With GGA-PBE, we obtain for neutral oxygen at an interstitial site in ordered W0.5Mo0.5Se0.5Te1.5 [P3m1] (24 atoms per supercell, pure elements as reference) (remark: doubtful: it includes the strain energy of another functional's geometry) a formation energy of -0.4 eV.